First-principles data

formula	symmetry	case	theory	remark	result
La2NTe	P4/nmm	(1 0 0) surface, 9.4 Å film	r2SCAN	-	mean distance to the nearest neighbour 2.549 Å; distance between the film's outermost nuclei 7.579 Å; shortest distance between two atoms 2.227 Å
CaTiF6	C2/m	-	HSE06	-	lattice constant a 10.11 Å; lattice constant b 5.837 Å; lattice constant c 5.836 Å; density 2.385 g/cm³; mean distance to the nearest neighbour 1.914 Å; β of the conventional cell 125.3 °
YAg8Al4	C2/m	Cu incorporated on the Ag sublattice (12-fold site), 1 in 16	HSE06	-	substitution energy -0.06 eV
Ge3Si2	I41/amd	neutral Si-on-Ge antisite (next to 4 Ge), 30-atom cell, Ge-rich	HSE06	doubtful: it includes the strain energy of another functional's geometry	formation energy -0.01 eV
DyAl3	-	(111)-oriented film, about 7 Å thick, with Sc for the outermost Dy	r2SCAN	doubtful	spin polarisation near the Fermi level -24.60 %
Sr4Mg3	Cmmm	Ag incorporated on the Mg sublattice, 1 in 12	r2SCAN	-	lattice constant a 6.642 Å; lattice constant b 11.63 Å; lattice constant c 7.136 Å; mean distance from the doped site to its 12 nearest neighbours 3.667 Å; change in volume per atom -1.538 %
Cu3Al	P63/mmc	-	r2SCAN	-	lattice constant a 5.155 Å; lattice constant c 4.190 Å; density 7.494 g/cm³; mean distance to the nearest neighbour 2.563 Å; shortest distance between two atoms 2.559 Å
CaMg5Ga2	Immm	-	r2SCAN	-	density of states within about 0.2 eV of the Fermi level 0.342 states/eV per atom
Au6ZnGa	C2/m	neutral vacancy on the Zn sublattice, 32-atom cell	HSE06	doubtful	density of states within about 0.4 eV of the Fermi level 0.217 states/eV per atom
MnB4O7	Cmcm	Sn incorporated on the B sublattice (site 1 of 2), 1 in 16	r2SCAN	-	calculated widest gap near the Fermi level 1.298 eV
GaO	P41212	-	r2SCAN	-	volume 16.0 Å³/atom
V2MoSi	P42/mmc	-	r2SCAN	doubtful: the average over energy may be far from the value at the Fermi level itself, and can even change the other way	density of states within about 0.4 eV of the Fermi level 0.742 states/eV per atom
ordered Hf0.5Zr0.5Pd6In	I4/mmm	-	PBEsol	-	calculated band gap 0.00 eV
Cu3Sc2AlSiSe8	P-4	-	PBEsol	-	mean electron effective mass 0.54 m_e
orthorhombic CuGeO3	-	-	rev-vdW-DF2+U	not the ground state	largest spin moment on one atom 0.694 μB
BaMnAs2O8	C2/m	(1 0 0) surface, 8.1 Å film	PBEsol	not the ground state	largest spin moment on one atom 1.003 μB